At the PBEsol level, Y₂LaB₆ [#166] shows a density of states N(E) averaged over approximately E_F ± 0.2 eV of 0.442 states/eV per atom.

According to MACE-MPA-0 (machine-learned potential), Zr2MnSi2 [C2/m] has a formation energy per atom of -0.81 eV/atom.